DFT results

Formula & Space group & Case & Method & Remark & Result \\
\hline
Cu2GaPSe4 & #121 & - & PET-OMat-S (machine-learned potential) & - & ΔE_f -0.15 eV/atom \\
CuGeP2 & I-42d & - & LDA & - & lowest ω_opt(Γ) (< 0 if imaginary) 100.8 1/cm \\
VMo3Ru4 & #187 & - & vdW-DF-C09 & - & net magnetic moment μ 0.08 μB per atom \\
BaIn2Te3Se & #5 & - & GGA-PBEsol & - & reciprocal of the direction-averaged inverse hole effective mass 0.380 m₀; polycrystalline shear modulus in the Voigt-Reuss-Hill approximation 14.41 GPa; isotropic Young's modulus in the Voigt–Reuss–Hill (VRH) scheme 36.16 GPa; maximum phonon frequency at Γ (simulation cell) 206.0 1/cm; enthalpy of mixing ΔH_mix from the I422 end members BaIn2Te4 and BaIn2Se4 10.57 meV/atom; Voigt-Reuss-Hill Poisson ratio ν_VRH 0.255 \\
ScZrCuZn & #99 & - & TM & - & DOS within ~0.2 eV of E_F 1.047 states/eV per atom; Fermi-surface average of v_F 2.152 10⁵ m/s; spin polarization near E_F 5.32 %; maximum local spin moment 0.217 μ_B \\
NiAg5 & #65 & - & r²SCAN & without LO-TO splitting & maximum zone-center phonon frequency (no LO-TO splitting) 182 1/cm \\
Mg3RhCu2 & #123 & - & GGA-PBEsol & - & lowest ω_opt(Γ) (< 0 if imaginary) 108.2 1/cm \\
BiPO4 & Cmcm & at 4 GPa & MVS & - & calculated min. direct gap 4.994 eV \\
molybdenum diselenide & #58 & - & MS0 & - & V/N 19.0 Å^3/atom \\
Nb2Ni3Co & R-3m & - & r²SCAN & - & ΔE_f -0.12 eV/atom \\
Ti2CrN & #166 & - & PET-OMat-S (machine-learned potential) & without LO-TO splitting & maximum zone-center phonon frequency (no LO-TO splitting) 571 1/cm \\
CsK4ClI4 & Immm & - & HSE06 & - & calculated band gap 4.78 eV \\